Simulation summary

Calculations on Br2Cl4K2Ru [Fmmm] with HSE06 yield a calculated electronic band gap of 1.68 eV.

Calculations on Sc8GaS4 [I4/m] with r²SCAN yield a lightness in the CIE L*a*b* color space of 72, a redness (a*) of 3, a CIE 1976 b* coordinate of 3 and a C*ab of 4.

With r²SCAN, we obtain for LaNbB4 [P6/mmm] a plasma frequency of 4.29 eV, an rms band velocity at the Fermi level of 7.07 ×10⁵ m/s, a ρλ of 20.0 ×10⁻¹⁶ Ω m², an ωp,min of 3.30 eV, a largest intraband plasma frequency of 4.71 eV and a product of resistivity and electron mean free path along the most favourable axis of 17.0 ×10⁻¹⁶ Ω m².

Calculations on Mn2IrSi (manganese iridium silicide) [I-4m2] with r²SCAN yield an average net Bader charge per Mn atom of 0.65 e, an average net Bader charge per Ir atom of -1.43 e and an average net Bader charge per Si atom of 0.13 e.

Calculations on Cl5HRu [C2/c] with r2SCAN+rVV10 yield an electron effective mass mn* (density of states) of 8.8 m_e, a conduction band effective density of states Nc at room temperature of 6.6e+20 per cm³, a splitting between the lowest CB and the next like-spin CB of 0.04 eV, a valence-band hole effective mass of 5.0 m_e, a m*_DOS,h of 7.1 m_e and an effective density of states in the valence band at room temperature of 4.8e+20 per cm³.

With r²SCAN, we obtain for ScTi2Zn9 [R-3m] an average net Bader charge per Sc atom of 1.53 e, an average net Bader charge per Ti atom of 1.15 e and an average net Bader charge per Zn atom of -0.43 e.

Calculations on AsBr4Rb [Cmcm] with HSE06 yield a calculated electronic band gap of 1.05 eV.

With r²SCAN, we obtain for Ca4SmO(BO3)3 (calcium samarium oxyborate) [Cm] a Sm 5d electron count per atom (filled states) of 1.2, an occupied Sm 5d band centre relative to the VBM of -2.28 eV, a B 2p electron count per atom (filled states) of 1.1, an occupied B 2p band centre relative to the VBM of -4.14 eV, an O 2p electron count per atom (filled states) of 5.1 and an occupied O 2p band centre relative to the VBM of -2.30 eV.

With r2SCAN+rVV10, we obtain for BrCl5TiTl2 [I4mm] an E_f of -1.60 eV atom⁻¹.

Calculations on K2SrHfTe4 [P2/m] with r2SCAN+rVV10 yield an occupied Te 5p band centre relative to the VBM of -1.99 eV.

Calculations on C13H18BrNO2 [P-1] with r2SCAN+rVV10 yield an average net Bader charge per C atom of 0.13 e, an average net Bader charge per H atom of 0.12 e, an average net Bader charge per O atom of -1.28 e, an average net Bader charge per N atom of -1.20 e and an average net Bader charge per Br atom of -0.09 e.

With r²SCAN, we obtain for RaTa2O6 (radium tantalum oxide) [Pbam] a convex hull distance ΔE_hull of 0.0 meV/atom, a cohesive energy of 7.07 eV atom⁻¹, a density of 8.88 g/cm^3 and an E_form (SOC) of -3.239 eV atom⁻¹.

With r²SCAN, we obtain for BiGe2O8Zr [I-4m2] an electric field gradient Vzz at Bi of 10.5 ×10²¹ V/m², a quadrupole asymmetry parameter for bismuth of 0.00, an absolute value of the nuclear quadrupole coupling constant of bismuth of 107 MHz, a highest nuclear quadrupole resonance frequency of bismuth of 17.8 MHz, an electric field gradient Vzz at Zr of 2.69 ×10²¹ V/m² and a quadrupole asymmetry parameter for zirconium of 0.00.

Calculations on Y2PoSe2 [Immm] with r2SCAN+rVV10 yield an Y 4d electron count per atom (filled states) of 1.8, a Po 6p electron count per atom (filled states) of 4.6, an occupied Po 6p band centre relative to the VBM of -1.34 eV, a Se 4p electron count per atom (filled states) of 4.7 and an occupied Se 4p band centre relative to the VBM of -2.39 eV.

Calculations on CuI [P-3m1] with r2SCAN+rVV10 yield a band gap pressure coefficient of 16.7 meV/GPa, a calculated band gap volume deformation potential of -0.39 eV, a calculated rate of change of the minimum vertical gap with the natural logarithm of volume of -0.39 eV and a bulk modulus of elasticity of 23.3 GPa. Measurements on CuI (F-43m) find a bulk modulus of 35.5 GPa.

With r²SCAN, we obtain for KVO2F2 [P21/m] a convex hull distance ΔE_hull of 21 meV/atom, a cohesive energy of 5.00 eV atom⁻¹ and a density of 2.98 g/cm^3.